Calculated properties

According to r2SCAN molecular dynamics, a recoiling Si atom in Si (Fd-3m) (bonded to 4 Si, 144-atom cell at 0 K, kicked along [0.78 0.26 1], 25° from pointing at a bonded neighbour, on a line that passes 0.9 Å from the Si atom 3.7 Å ahead, one trajectory after a recoil of 20.6 eV) (remark: from the last frame, without relaxing) has a final N_vac(Si) of 1, a number of displaced atoms remaining (interstitial, off-site or antisite) of 1, a number of same-species replacements of 0.00 and a final displacement of the primary knock-on atom of 0.9 Å.